In2CdTe2 (P2_1/m); DFT (PBEsol); electronic DOS in a window of about ±0.2 eV centered on the Fermi energy 0.333 states/eV per atom
Ir; HSE12s; electronic DOS in a window of about ±0.2 eV centered on the Fermi energy 0.650 states/eV per atom; Fermi-surface average of v_F 10.43 10⁵ m/s
PtPd4Cu3 (Pmmm), on the lattice of PtAu4Cu3; r2SCAN meta-GGA; electronic DOS in a window of about ±0.2 eV centered on the Fermi energy 0.883 states/eV per atom
In3AlSb4 (P2/m), +1.2% shear strain between [100] and [010]; DFT (PBEsol); electronic DOS in a window of about ±0.2 eV centered on the Fermi energy 0.601 states/eV per atom; strain energy E_s 0.274 meV/atom; shear stress component 0.268 GPa
NbW7 (P4/mmm), at 16 GPa; r2SCAN meta-GGA; electronic DOS in a window of about ±0.2 eV centered on the Fermi energy 0.336 states/eV per atom
Ir3Cu (I4/mmm); DFT (PBEsol); electronic DOS in a window of about ±0.2 eV centered on the Fermi energy 0.958 states/eV per atom; Fermi-surface average of v_F 4.086 10⁵ m/s
CeCu2BiO2Se2 (P4mm); r2SCAN meta-GGA; electronic DOS in a window of about ±0.2 eV centered on the Fermi energy 0.702 states/eV per atom; spin polarization P close to the Fermi level 96.88 %; largest single-site spin moment (m_max) 0.928 Bohr magnetons
Cu3AsTe4 (Pm); DFT (PBEsol); electronic DOS in a window of about ±0.2 eV centered on the Fermi energy 0.499 states/eV per atom
Sb3Te4 (R-3m), at 3 GPa; DFT-LDA; electronic DOS in a window of about ±0.2 eV centered on the Fermi energy 0.477 states/eV per atom
Ag2Cu3PdSn2 (Pm); r2SCAN meta-GGA; electronic DOS in a window of about ±0.2 eV centered on the Fermi energy 0.307 states/eV per atom
CaPdSi3 (Cmmm); HSE06 hybrid DFT; electronic DOS in a window of about ±0.2 eV centered on the Fermi energy 0.248 states/eV per atom
Cu5RhPt2 (P3m1); DFT (PBEsol); electronic DOS in a window of about ±0.2 eV centered on the Fermi energy 0.617 states/eV per atom
InTa3Bi5 (P6/mmm), on the lattice of InTi3Bi5; r2SCAN meta-GGA (remark: doubtful); electronic DOS in a window of about ±0.2 eV centered on the Fermi energy 0.495 states/eV per atom
tetragonal SrCuO2, -1.2% biaxial strain in the (100) plane; WC; electronic DOS in a window of about ±0.2 eV centered on the Fermi energy 0.180 states/eV per atom; Fermi-surface average of v_F 6.699 10⁵ m/s
Mg2ZrNi4Ge (P4/mmm); r2SCAN meta-GGA; electronic DOS in a window of about ±0.2 eV centered on the Fermi energy 0.569 states/eV per atom
NbMoS4 (R3m), at 4.5 GPa; rev-vdW-DF2 (remark: doubtful: the average over energy may be far from the value at the Fermi level itself, and can even change the other way); electronic DOS in a window of about ±0.2 eV centered on the Fermi energy 0.417 states/eV per atom
KAgCl3 (R-3c), started as R-3c; DFT-LDA; electronic DOS in a window of about ±0.2 eV centered on the Fermi energy 0.270 states/eV per atom
Sc3TiPd4 (I4/mmm), +2% biaxial strain in the (001) plane, other dimensions held; r2SCAN meta-GGA; electronic DOS in a window of about ±0.2 eV centered on the Fermi energy 0.854 states/eV per atom; strain energy E_s 11.05 meV/atom; average in-plane stress (tensile positive) 5.186 GPa
Hf4AlC2Se (P-6m2); DFT (PBEsol); electronic DOS in a window of about ±0.2 eV centered on the Fermi energy 0.195 states/eV per atom
Sc2TiO3 (P-3m1); DFT (PBEsol); electronic DOS in a window of about ±0.2 eV centered on the Fermi energy 0.458 states/eV per atom
Hf2ZrTiN4 (C2/m), +1.5% biaxial strain in the (100) plane; SCAN; electronic DOS in a window of about ±0.2 eV centered on the Fermi energy 0.367 states/eV per atom
Zr2NbB4 (Immm); DFT-LDA; electronic DOS in a window of about ±0.2 eV centered on the Fermi energy 0.387 states/eV per atom
CoAl5 (P-3m1); r2SCAN meta-GGA; electronic DOS in a window of about ±0.2 eV centered on the Fermi energy 0.406 states/eV per atom; spin polarization P close to the Fermi level -23.74 %; largest single-site spin moment (m_max) 0.994 Bohr magnetons
Ti4RuRh (P4/mmm); r2SCAN meta-GGA; electronic DOS in a window of about ±0.2 eV centered on the Fermi energy 0.695 states/eV per atom